At the PET-OMAD-S (machine-learned potential) level, PbZr$_3$O$_4$F$_6$ (space group Fm$\bar{3}$m) (at 16 GPa) (remark: without LO-TO splitting) shows a highest optical phonon frequency at Γ of 700 cm-1. At the GGA-PBEsol level, SnGe$_2$Te$_3$ (space group I4/mmm) (remark: without LO-TO splitting) shows a highest optical phonon frequency at Γ of 117 cm-1. According to MACE-MPA-0 (machine-learned potential), Hf$_2$Zr$_4$C$_3$N$_3$ (space group Cm) (remark: without LO-TO splitting) has a highest optical phonon frequency at Γ of 610 cm-1. At the MACE-MPA-0+D3(BJ) (machine-learned potential) level, a sheet of NiCl2 (on the lattice of ZnCl2) (remark: without LO-TO splitting) shows a highest optical phonon frequency at Γ of 256 cm-1. According to PET-OMAD-S (machine-learned potential), a 2D slab of tin(II) oxide (+1% biaxial strain in its plane) (remark: without LO-TO splitting) has a highest optical phonon frequency at Γ of 458 cm-1. According to GGA-PBE, L12 Fe$_3$Pt (-1% biaxial strain in the (001) plane) (remark: without LO-TO splitting) has a highest optical phonon frequency at Γ of 274 cm-1. At the EAM (force field) level, B11 ZrAg (space group P4/nmm) (-0.5% biaxial strain in the (100) plane) (remark: without LO-TO splitting) shows a highest optical phonon frequency at Γ of 192 cm-1. According to SevenNet-l3i5+D3(BJ) (machine-learned potential), potassium hexachloroniobate(V) (space group F$\bar{4}$3m) (+2.4% biaxial strain in the (001) plane, other dimensions held) (remark: without LO-TO splitting) has a highest optical phonon frequency at Γ of 354 cm-1.